HgP2 (P63/mmc), (11-20) surface, 9.9 Å film
functional: DFT (PBEsol)
workfunction: 4.99 eV